Calculated properties

DFT-r2SCAN gives a (10-10)-oriented Al3PAs2 surface (P6_3mc) (10.3 Å film) a specific surface energy of 0.80 J m-2. DFT-r2SCAN gives a neutral vacant Sc site in ScRu2P2 (I4/mmm) (25-atom cell, from the pure elements) a defect formation energy of 3.07 eV. PET-OMAD-S (machine-learned potential) predicts that a neutral vacant Hf site (site 1 of 3) in Hf3Ti2Se9Te (P3m1) (45-atom cell, from the pure elements) (remark: doubtful: it includes the strain energy of another functional's geometry) has a defect formation energy of 6.94 eV. PET-OMAD-S (machine-learned potential) gives WTi2VC4 (C2/m) a Voigt–Reuss–Hill shear modulus of 169.1 GPa, an aggregate Young's modulus Y (VRH) of 421.0 GPa, a Poisson's ratio (Voigt–Reuss–Hill average) of 0.245, a longitudinal acoustic velocity (polycrystalline average) of 7.843 km/s, a polycrystalline shear wave velocity of 4.560 km/s and a Debye temperature from elastic constants of 707.2 K. sX-LDA gives a (100)-oriented In2BP3 surface (I-4m2) (7.5 Å film) a computed direct gap Eg,dir of 0.604 eV. DFT-HSE06 gives the (100) surface of Cu2SiS3 (Cmc21) (10.8 Å film) a specific surface energy of 0.16 J m-2. DFT-PBEsol gives RbKCl2 (Fm-3m) a lowest optical phonon frequency at Γ (imaginary shown as negative) of 96.44 cm-1, an average ε∞ of 2.729, a long-wavelength refractive index n∞ averaged over polarisation directions of 1.652 and a linear birefringence (e-ray index minus o-ray index) of 0.000. MACE-MPA-0 (machine-learned potential) gives Co2ZnGe (P4/mmm) a lowest optical phonon frequency at Γ (imaginary shown as negative) of 145.1 cm-1. DFT-HSE06 gives Ti6RhCu (I4/mmm) (remark: doubtful: it includes the strain energy of another functional's geometry) an E_form of -0.26 eV per atom. DFT-PBEsol gives a neutral Al vacancy in Zn7Al (Fm-3m) (32-atom cell) (remark: doubtful) a N(E) within ~0.4 eV of EF of 0.335 states/eV per atom. BEEF-vdW predicts that Ge on the Sb site in Zr5Ga2Sb (Fmmm) (1 in 4) has a N(E) within ~0.4 eV of EF of 1.150 states/eV per atom. DFT-PBEsol gives a neutral W vacancy in Nb2WCrC2 (P4mm) (24-atom cell) a N(E) within ~0.4 eV of EF of 0.500 states/eV per atom. WC gives Y3AgZn2 (P4/mmm) a computed band-gap energy of 0.00 eV. PET-MAD-S 1.6+D3(BJ) (machine-learned potential) predicts that SbAt3 (R-3) has a volume of 43.2 A^3/atom. DFT-PBEsol predicts that BaAuSn (Imm2) has a bulk modulus of 50 GPa. DFT-r2SCAN predicts that Ir on the Zn site in zinc blende ZnTe (1 in 16) (remark: doubtful: two programs disagree under PBEsol) has an average distance from the dopant site to its 4 nearest neighbors of 2.623 Å. DFT-r2SCAN gives Ge substituting for P (next to 3 Nb and 3 Ta) in Ta2Nb4As3P3 (C2) (1 in 9) a substitution energy of 1.77 eV. DFT-PBEsol predicts that a (110)-oriented Nb4Mn5Al surface (P4/mmm) (8.6 Å film) has a specific surface energy of 2.60 J m-2. DFT-r2SCAN gives Co4Pt3Ni (Immm) a N(E) within ~0.2 eV of EF of 0.723 states/eV per atom, a spin polarisation in the vicinity of the Fermi level of -70.05 % and a largest atomic spin magnetic moment of 2.109 μB. WC gives a (010)-oriented Mg3RhGa2 surface (Immm) (8.8 Å film) (remark: doubtful: it includes the strain energy of another functional's geometry) a specific surface energy of 1.10 J m-2. DFT-HSE06 gives Y2AuCu4Ga3 (P-4m2) a N(E) within ~0.4 eV of EF of 0.429 states/eV per atom. r2SCAN+rVV10 predicts that Si substituting for Bi in NiBiF5 (C2/c) (1 in 4) (remark: not the ground state; doubtful: it includes the strain energy of another functional's geometry) has a substitution energy of -0.06 eV. PET-OMat-S (machine-learned potential) predicts that HfNb2Ge (Cmcm) (remark: without LO-TO splitting) has a highest-frequency Γ mode without LO–TO splitting of 263 cm-1. DFT-r2SCAN predicts that Nb2MoCo (Fm-3m) has a magnetization M of 0.29 Bohr magnetons per atom. DFT-r2SCAN gives AlBP2 (Pmn2_1) a volume of 15.8 A^3/atom. DFT-HSE06 predicts that AlP (P4_2/mnm) has a computed max. energy gap near EF of 2.547 eV and a computed highest occupied to lowest unoccupied eigenvalue gap of 2.547 eV. In experiments on AlP (zincblende, F-43m), the band gap is 2.45 eV (298 K, indirect). optPBE-vdW gives V substituting for Sc in wolframite-type ScNbO4 (P2/c) (1 in 4) (remark: doubtful: it includes the strain energy of another functional's geometry) a substitution energy of 3.80 eV. optB88-vdW predicts that Pd3NiGe4 (Pm) has a computed band-gap energy of 0.00 eV. DFT-r2SCAN gives the (110) surface of ScAu2Zn (Fm-3m) (4.6 Å film) a specific surface energy of 1.08 J m-2. DFT-PBEsol gives Ti6GaN (R-3) a N(E) within ~0.2 eV of EF of 1.008 states/eV per atom, a Voigt–Reuss–Hill shear modulus of 62.87 GPa, an aggregate Young's modulus Y (VRH) of 163.8 GPa, a stiffness matrix element C11 of 223.6 GPa, a stiffness matrix element C12 of 89.04 GPa and a stiffness matrix element C13 of 90.34 GPa. DFT-HSE06 predicts that the (001) surface of BaAs2P (C2/m) (9.0 Å film) has a computed direct gap Eg,dir of 0.485 eV. mTASK gives the (010) surface of KGa (Pnma) (8.9 Å film) a computed direct gap Eg,dir of 0.240 eV.